First-principles data

Q: What does LDA give for merenskyite (PdTe2) (-2.25% [0001] uniaxial strain) (remark: without LO-TO splitting)?
A: The maximum zone-center phonon frequency (no LO-TO splitting) is 189 cm^-1.

Task: estimate the GGA-PBEsol result for Sc4In3N7 [R3m] (-4.5% uniaxial strain along [0001], other dimensions held) (remark: without LO-TO splitting).
Answer: maximum zone-center phonon frequency (no LO-TO splitting) 649 cm^-1

Task: estimate the LDA result for Cd3GeI8 [No. 166] (+1% (0001) biaxial strain) (remark: without LO-TO splitting).
Answer: maximum zone-center phonon frequency (no LO-TO splitting) 155 cm^-1

Q: What does r2SCAN+rVV10 give for Pb2ZnO2I2 [C2/m] (remark: without LO-TO splitting)?
A: The maximum zone-center phonon frequency (no LO-TO splitting) is 543 cm^-1.

Task: estimate the MACE-MPA-0 (machine-learned potential) result for CrAg8 [I4/mmm] (remark: without LO-TO splitting).
Answer: maximum zone-center phonon frequency (no LO-TO splitting) 156 cm^-1

Q: What does HSE06 give for LaSn2Sb [P4/mmm] (remark: without LO-TO splitting)?
A: The maximum zone-center phonon frequency (no LO-TO splitting) is 140 cm^-1.

Q: What does LDA give for Au2Ta [No. 139] (remark: without LO-TO splitting)?
A: The maximum zone-center phonon frequency (no LO-TO splitting) is 155 cm^-1.

Q: What does GGA-PBEsol give for Al2S2Se [No. 9] (using the Ga2S2Se cell parameters) (remark: without LO-TO splitting)?
A: The maximum zone-center phonon frequency (no LO-TO splitting) is 494 cm^-1.

Q: What does HSE06 give for Al3GaBAs5 [No. 160] (-1.5% (0001) biaxial strain) (remark: without LO-TO splitting)?
A: The maximum zone-center phonon frequency (no LO-TO splitting) is 657 cm^-1.

Q: What does r2SCAN+rVV10 give for Ge5SnS5Te [P3m1] (-1.2% biaxial strain in the (0001) plane) (remark: doubtful: it relaxed to a cell whose proportions differ from the given one's by over 8%; without LO-TO splitting)?
A: The maximum zone-center phonon frequency (no LO-TO splitting) is 338 cm^-1.

Task: estimate the GGA-PBEsol result for Ru2Ni [No. 164] (remark: without LO-TO splitting).
Answer: maximum zone-center phonon frequency (no LO-TO splitting) 259 cm^-1

Q: What does GGA-PBEsol give for B1 TiC (+1% [111] uniaxial strain) (remark: without LO-TO splitting)?
A: The maximum zone-center phonon frequency (no LO-TO splitting) is 545 cm^-1.